compound	symmetry	case	method	remark	result
Rb2 S4 Sc1 Y1	P2/m	-	r²SCAN+D3(BJ)-ATM	-	formation energy from the elements -2.16 eV/atom
Al1 Ga1 O3	R-3	-	DFT (LDA)	-	average volume per atom 8.9 Å3/atom
Au1 Hf1 Zr4	P4/mmm	-	LAK	-	electronic density of states near the Fermi level (within about 0.2 eV) 0.991 states/eV per atom
B1 Ga1 Ti3	Pm-3m	-	DFT (LDA)	-	lowest zone-center optical phonon frequency (negative if imaginary) 152.9 cm^-1
Al1 Ga2 In1 Sb4	P3m1	-	HSEsol	-	calculated minimum vertical band gap 0.519 eV
Y6Zn4AlGa	C2/m	-	DFT-r2SCAN	-	lattice constant a 15.18 Å; unit cell dimension b 5.047 Å; unit cell dimension c 8.755 Å; density ρ 5.402 g/cm^3; mean distance to the closest neighbouring atom 3.051 Å; β (conventional cell) 125.2 degrees
InAlS3	C2/m	-	HSE06+D3(BJ)	-	formation energy from the elements -0.96 eV/atom
Mg2 Pb2 S3 Se1	Pmm2	-	r²SCAN+SOC	-	hole eff. mass (directional harmonic avg.) 0.538 m₀
Li1 Na1 Te1	Pnma	-	DFT-PBEsol	-	static k value 10.8
Ba2AlTaO6 (barium aluminum tantalate)	Fm-3m	-	r²SCAN+D3(BJ)-ATM	-	average volume per atom 12.6 Å3/atom
Ni5 Ta1	F-43m	+2.4% uniaxial strain along [111], other dimensions held	PET-MAD-S 1.6 (machine-learned potential)	without LO-TO splitting	top zone-centre optical mode 438 cm^-1
Ba2 La4 O1 S7	R3m	-	DFT-r2SCAN	-	average volume per atom 31.4 Å3/atom
Fe1 Zn2	Cmcm	-	SevenNet-0 (machine-learned potential)	doubtful: it relaxed to a cell whose proportions differ from the given one's by over 8%	lowest zone-center optical phonon frequency (negative if imaginary) 52.61 cm^-1
Al4 Fe5 Si1	P4/mmm	+3% biaxial strain in the (110) plane, other dimensions held	optB86b-vdW	-	total magnetic moment per atom 0.26 μB/atom
O8 Sc4 Ti1	C2/m	-	DFT-r2SCAN	-	average volume per atom 12.2 Å3/atom
Al1 Hf1 In1 Zr1	P4mm	on the lattice of HfTiInAl	DFT-r2SCAN	-	mean distance to the closest neighbouring atom 2.898 Å; avg. NN distance at the Zr site (12 neighbors) 2.992 Å